Crystal & System & Functional & Remark & Transition level above valence band of 4H-SiC (+1/-1) [eV] \\
\hline
H interstitial near the polar-face interfaces of SiO$_2$ on 4H-SiC, model 3 & 2.0 Å into the amorphous SiO2 from interface 2, the C face, (000-1), of 4H-SiC against SiO2, bonded to 1 C at charge +1, bonded to 1 C at charge -1 & TASK & one site in one model; includes a wider rearrangement of the stack; its depth differs with its charge; the same calculation in HSE06 missed its lab check & 0.51 \\